Computed values

Q: What does DFT (PBE) give for HfGeSi2N4O2 (space group P1)?
A: The mean nearest-neighbour (NN) distance of hafnium for a coordination number of 4 is 2.028 Å.